DFT results

1. thermal ALD of RuAl on Al-terminated RuAl(100) from [RuCl2(CO)3]2, then AlH3(N(CH3)3), doses: 10 Pa for 2 s then 100 Pa for 10 s, with 5 s purges: a mean-field microkinetic model on RPBE//rev-vdW-DF2 (worse than guessing on published processes) (remark: this model missed its lab check; growth from the precursor alone may be false; the model has no sink for the precursor's carbon, so any that stays limits growth; some by-products' volatility is assumed; the cycles deposit an excess of the co-reactant's metal, with solid Al2O3 favoured; the co-reactant alone keeps depositing its own metal) net growth per cycle (GPC) of Al at 300 °C 1400 atoms/nm², net growth per cycle (GPC) of Ru at 300 °C 0.00 atoms/nm²
2. amorphous In-Ga-Zn-O (In:Ga:Zn = 1:1:2), Zn atom (bonded to 4 O at 1.92 to 2.01 Å), non-defective cell, melt-quench realization 1: LAK on r2SCAN geometries (remark: such values missed their lab check; a learned potential made the glass) zinc-67 quadrupolar coupling C_Q 20.8 MHz
3. bare Ru(0001) against amorphous Si3N4 having 4.3 NH2 and 4.3 NH sites per nm², initial uptake of bis(ethylcyclopentadienyl)ruthenium after the inhibitor benzotriazole (100 Pa; a layer with a one-molecule gap in each cell wherever it stays), precursor supplied at 10 Pa: transition-state theory on r2SCAN+rVV10 (no better than guessing on published processes) (remark: this method missed its lab check on sticking probabilities; first steps on ideal surfaces, not a film's selectivity; one patch of a glass that a learned potential made; the slab has a lower form; this approach missed its lab check on selectivity; uptake on Ru(0001) may be too high) log10 of the uptake selectivity for Ru(0001) over Si3N4 (ratio of rates) at 150 °C 28.0, log10 of the uptake selectivity for Ru(0001) over Si3N4 (ratio of rates) at 250 °C 23.7, log10 of the uptake selectivity for Ru(0001) over Si3N4 (ratio of rates) at 350 °C 20.7
4. wurtzite ZnO, (V_Zn + Cu_Zn) complex, charge +1, spin 2, about C1 symmetry, nucleus: O with 1 Cu at 1.90 Å and 3 Zn at 2.01 to 2.03 Å, 1.9 Å from the atom with the most spin, mean of 2 alike: HSE06 (remark: the ground state is unsure; sensitive to the k-mesh) ¹⁷O HFC principal value Aii (lowest in magnitude) -3.32 MHz, oxygen-17 hyperfine interaction tensor eigenvalue with the middle absolute value -5.10 MHz, ¹⁷O A-tensor eigenvalue of largest magnitude -30.3 MHz, core correction A1c to the ¹⁷O Fermi-contact hyperfine coupling 7.91 MHz
5. gaseous CH2CCN: ωB97M-V//ωB97X-D3(BJ) (remark: not checked against measurements) adiabatic ionisation energy 9.19 eV
6. AB-type thermal ALD of TiSi (A = TiBr4, B = SiH4) on Si-terminated TiSi(210) (lattice constants b < c < a), doses: 10 Pa for 2 s then 100 Pa for 10 s, with 5 s purges: a mean-field microkinetic model on RPBE//rev-vdW-DF2 (worse than guessing on published processes) (remark: this model missed its lab check; no growth of TiSi; that may be false, as this functional puts deposition too far uphill) net growth per cycle (GPC) of Si at 100 °C 0.00 atoms/nm², net growth per cycle (GPC) of Ti at 100 °C 0.00 atoms/nm², net growth per cycle (GPC) of Si at 200 °C 0.00 atoms/nm², net growth per cycle (GPC) of Ti at 200 °C 0.00 atoms/nm², net growth per cycle (GPC) of Si at 300 °C 0.00 atoms/nm², net growth per cycle (GPC) of Ti at 300 °C 0.00 atoms/nm²
7. polar orthorhombic (Pca21) ZrO2 with Ti on 6.25% of the cation sites, uniform cation-plane-crossing switching path through Pbcm (oxygen crosses), (111) film, ε_biax = +2%, one quasirandom Zr30Ti2O64 cell: PBEsol (remark: the same calculation in r2SCAN+rVV10 missed its lab check; real films switch at far lower fields) ideal coercive field from the steepest point of the switching energy profile, forward 13.4 MV/cm, intrinsic coercive field for backward switching, from the steepest slope of the energy path 14.3 MV/cm
8. SiCl2F adsorbed on Si-terminated TaSi2(10-12): rev-vdW-DF2 (remark: this method missed its lab check) reaction energy of formation from gaseous HF, SiH4, HCl and H2 -3.66 eV
9. amorphous SiO2 surface bearing 4.1 OH groups per nm², reaction O-[C8H11O2Si]* + HfCl4 → O-HfCl3* + [C8H11O2Si]Cl at a full inhibitor layer of trimethoxy(phenyl)silane (bound by SiPh(OMe)3 + H* → SiC8H11O2* + CH4O; 2.1 per nm²), less one molecule per cell,, 1.45 nm² supercell, gas pressure 10 Pa: transition-state theory on HSE06-D3(BJ)//r2SCAN+rVV10 (remark: not checked against measurements; one patch of a glass that a learned potential made; the reference layer relaxed to a lower form; the slab has a lower form; with estimated vibrations) log10 of the net rate per site in s⁻¹ at 150 °C, ignoring competing reactions -16.5, log10 of the net rate per site in s⁻¹ at 250 °C, ignoring competing reactions -10.9, log10 of the net rate per site in s⁻¹ at 350 °C, ignoring competing reactions -8.5
10. Al2Ti (space group Cmmm), point defect Al_Ti, in the setting with a < b: r2SCAN + dilute-defect thermodynamics (remark: not checked against measurements) effective defect formation energy in the stoichiometric compound at low temperature 1.15 eV
11. monoclinic ZrO2 (space group P21/c), point defect F_O, charge +1, on the O site with 3 Zr at 2.05 to 2.16 Å, atom: Zr with 6 O at 2.05 to 2.24 Å and 1 F at 2.20 Å, 2.2 Å from the defect: PBEsol ΔSCF on r2SCAN geometries (remark: such values missed their lab check, which had only other elements) binding-energy shift of the Zr 3d photoemission peak from its position in the defect-free material 0.46 eV
12. RuSi (space group Pm-3m), freestanding 1.77-nm-thick (111)-oriented thin film, 21-atomic-layer slab, Si termination on both surfaces, 300 K, current ∥ [10-1]: r2SCAN (remark: not checked against measurements) width-normalised ballistic conductance for a chemical potential shift of -0.2 eV 10.6 G₀/nm, width-normalised ballistic conductance for a chemical potential shift of -0.1 eV 9.96 G₀/nm, width-normalised ballistic conductance for a chemical potential shift of +0.1 eV 9.30 G₀/nm, width-normalised ballistic conductance for a chemical potential shift of +0.2 eV 8.32 G₀/nm
13. surface reaction H2O(ads) + I(ads) → HI(ads) + OH(ads) on Al/Sc-terminated Al3Sc(111): harmonic transition-state theory on r2SCAN+rVV10//rev-vdW-DF2 (remark: the same calculation in rev-vdW-DF2 missed its lab check on barriers) 200 °C forward rate constant per site at unit coverages, log10(k/s⁻¹) 1.5, 300 °C forward rate constant per site at unit coverages, log10(k/s⁻¹) 3.1, 400 °C forward rate constant per site at unit coverages, log10(k/s⁻¹) 4.2, log₁₀(k_−1/s⁻¹), reverse step, per site with θ = 1 for each reacting adsorbate, T = 300 °C 9.1
14. clean Ru(0001) surface, reaction Ru(PhEt)(Et-chd) → Ru(PhEt)* + Et-chd* (Ru(PhEt)(Et-chd) = (1-ethyl-1,4-cyclohexadiene)(ethylbenzene)ruthenium) at a full inhibitor layer of pyridine (bound by pyridine → pyridine*; 2.5 per nm²), less one molecule per cell,, 1.57 nm² of surface per supercell: optB88-vdW//r2SCAN+rVV10 (remark: not checked against measurements) reaction energy to the adsorbed products, relative to the separated reactants -2.59 eV
15. gaseous PClBr2, name: dibromochlorophosphine: binary-encounter-Bethe (BEB) theory on Hartree-Fock orbitals with an ωB97M-V threshold (remark: not checked against measurements) Maxwellian-averaged ionization rate coefficient at an electron temperature of 2 eV 3.4e-16 m³/s, Maxwellian-averaged ionization rate coefficient at an electron temperature of 3 eV 3e-15 m³/s, Maxwellian-averaged ionization rate coefficient at an electron temperature of 5 eV 2e-14 m³/s, Maxwellian-averaged ionization rate coefficient at an electron temperature of 10 eV 1e-13 m³/s
16. gaseous Co(iPr-amd), name: (N,N'-diisopropylacetamidinato)cobalt: ωB97M-V//ωB97X-D3(BJ) (remark: not checked against measurements; a ground state's spin is unsure) EA (adiabatic) 0.41 eV, first VDE of the corresponding monoanion 0.53 eV
17. vacuum-separated Hf0.5Zr0.5O2 (100) slab containing 8 cation planes and constructed from the tetragonal structure (space group P42/nmc), Miller indices referred to a 3.6 × 3.6 × 5.2 Å cell, alternating Hf and Zr planes, under +3% biaxial strain, clean surfaces: r2SCAN+rVV10 (remark: not checked against measurements; it may have no barrier to the lower form; only metastable) average bond length in cation layer 1 from the surface (averaged over both surfaces) 2.046 Å, average bond length in cation layer 2 from the surface (averaged over both surfaces) 2.123 Å, average bond length in cation layer 3 from the surface (averaged over both surfaces) 2.169 Å, average bond length in cation layer 4 from the surface (averaged over both surfaces) 2.152 Å
18. gas-phase abstraction Ru(C6H6)(chd) + H → Ru(cyclo[CH2CHCHCHCHCH])(C6H6) + H2, chd: 1,3-cyclohexadiene: ωB97X-D3(BJ) molar reaction entropy ΔrS at T = 298 K and p = 1 bar 22.5 J/(mol K), zero-point vibrational energy contribution to the heat of reaction -9.9 kJ/mol
19. aqueous InCl2(H2O)-AsH2 + HBr reaction (In–As cleavage, InAs cluster model), 1 M pre-complexed etchant, +3 explicit H2O, new metal-ligand bond forms first: r2SCAN-D4/SMD//B3LYP-D4 (remark: this method missed its lab check; the metal has fewer neighbors than in many solids, so may react far more easily than its film; the metal may hold too few waters; ωB97M-V's barriers on metals are below measured ones) effective activation Gibbs energy at 25 °C (maximum rise above the lowest preceding minimum, reactants included) 45.7 kJ/mol, log10 of the Eyring rate constant per bond (s⁻¹) at 25 °C and 1 M preassociated etchant 4.8
20. gaseous GaMe3(NH3)⁺, doublet, cation of: amminetrimethylgallium: ωB97X-D3(BJ) zero-point energy correction 3.931 eV
21. perovskite SrTiO3 with 1 Ce for Ti in 8 formula units, stress-free, space group R3, pseudocubic axes a ≤ b ≤ c, single domain at 0 K and fixed strain: LDA (remark: the same calculation in r2SCAN+rVV10 missed its lab check; the cell is polar, so this may be a frozen ferroelectric's response; omits the quantum motion that keeps real SrTiO3 non-polar) effective dielectric constant along the c axis over a ±1 MV/cm field range 52.1, field-induced polarisation along c at 1 MV/cm, stiffer sense 3.95 μC cm⁻², energy-storage density W at E = 1 MV/cm (E ∥ c, stiffer polarity) 1.90 J/cm³, induced dipole moment per unit volume at 1 MV/cm along +c or −c, whichever is dielectrically softer 5.10 μC cm⁻², dielectric energy storage density at 1 MV/cm along the more polarizable of the +c and −c directions 2.68 J/cm³
22. 3C-SiC (space group F-43m), point defect Mn_Si: HSE06 (remark: this method missed its lab check) upper limit of the stable charge-state range 1 e
23. single layer of MoS2, one impact of a neutral 25 eV Xe atom, normal incidence, impact parameters 1.44 and 1.89 Å to two top-layer S atoms, slab at 0 K, depth measured from the topmost host atom, positive inward: r2SCAN molecular dynamics (remark: one trajectory, not a mean) depth of the projectile at t = 1.3 fs -3.82 Å, depth of the projectile at t = 11.6 fs -3.20 Å, depth of the projectile at t = 22.3 fs -2.55 Å, depth of the projectile at t = 33.4 fs -1.90 Å, depth of the projectile at t = 45.7 fs -1.26 Å, depth of the projectile at t = 48.5 fs -1.14 Å
24. gaseous RhH(acac)(NH2)(cod), acac: acetylacetonate, cod: 1,5-cyclooctadiene: ωB97X-D3(BJ) (remark: a species has a lower, rearranged form) electric dipole moment 3.30 D
25. ScAl (space group Pm-3m), one H atom captured by the Al monovacancy, H with 1 Al and 4 Sc neighbors: r2SCAN H LVM energy (lowest of 3 modes, fixed host) 93 meV, intermediate ħω of the three localized H modes in a rigid host lattice 93 meV, highest vibrational mode energy ħω of H (host atoms fixed) 133 meV
26. gaseous WHCl4⁻, triplet, anion of: tetrachlorohydridotungsten: ωB97X-D3(BJ) W–H separation 1.663 Å, central atom–ligand distance d(W–Cl) 2.350 Å, smallest Cl–W–Cl bond angle 89 degrees, largest Cl–W–Cl bond angle 170 degrees, Cl–W–H valence angle 95 degrees
27. A-La2O3, (V_La + F_O) complex, q = -2, 4-fold coordinated O site, host O–La bond lengths 2.37–2.45 Å: r2SCAN (remark: such values missed their lab check, which had only other elements) mean La 3d BE shift vs. defect-free bulk in the initial-state approximation (2 atoms 3.1 Å from the defect centre, lower-valued of 2 groups at this distance) -0.10 eV, initial-state ΔEB(La 3d) w.r.t. perfect crystal (one atom at r = 3.1 Å from defect center, higher-valued of 2 site types at this r) -0.02 eV, La 3d XPS binding energy shift from the pristine host (initial-state approximation, one atom 3.5 Å away from the defect center) -0.07 eV, La 3d XPS binding energy shift from the pristine host (initial-state approximation, one atom 4.5 Å away from the defect center) 0.00 eV, La 3d core-electron binding energy shift ΔCEBE referenced to defect-free bulk (initial-state model, mean of 2 atoms at a distance of 5.3 Å from the defect centre) -0.46 eV
28. gaseous Rh(NMe2)2, name: bis(dimethylamido)rhodium: r2SCAN-D4//ωB97X-D3(BJ) (remark: not checked against measurements) first vertical ionization energy 6.64 eV, vertical EA 0.93 eV
29. gas-phase dissociative ionization e⁻ + GaMe2Cl → GaMeCl⁺ + CH3 + 2 e⁻: PBE0-D3(BJ)//ωB97X-D3(BJ) (remark: not checked against measurements) 0 K thermochemical threshold energy 10.09 eV
30. Cu2O(100) with 5.6 bridging OH per nm² (a model of copper's native oxide), reaction HfCp2Me2 → Hf(C5H5)2Me* + Me* (with one of the surface's OH pulled off it and onto the Hf in the product's settled form, so that the unit has no bond to the surface; HfCp2Me2 = bis(cyclopentadienyl)dimethylhafnium), 1.43 nm² cell, gas at 10 Pa: transition-state theory on HSE06-D3(BJ)//r2SCAN+rVV10 (remark: r2SCAN+rVV10 missed its lab check on sticking probabilities; with estimated vibrations) log k (base 10, k in s⁻¹) for the surface reaction from the adsorbed state at 250 °C 1.9
31. CH3NC(CH3)NCH/Cu(111) adsorption system: r2SCAN+rVV10//rev-vdW-DF2 (remark: the same calculation in rev-vdW-DF2 missed its lab check) formation energy referenced to gas-phase CH4, NH3 and H2 5.68 eV
32. ZB GaAs, (V_As + N_As) complex, charge +1, atom: Ga with 1 N at 1.97 Å and 2 As at 2.45 Å, 2.0 Å from the defect: r2SCAN ΔSCF (remark: such values missed their lab check, which had only other elements; one k-point can split like atoms by about 0.3 eV) binding-energy shift of the Ga 2p photoemission peak from its position in the defect-free material 1.05 eV, initial-state component of the gallium 2p XPS chemical shift, referenced to the defect-free host 0.97 eV, ΔEB(Ga 2p) due to final-state effects (vs. the pristine host) 0.08 eV